orthorhombic Ti2Pt3 (No. 71); PET-MAD-S 1.6 (machine-learned potential); formation energy from the elements -0.99 eV/atom
cubic LiLuNiSn (No. 216); PBEsol+SOC; electron effective mass m* 0.71 m_e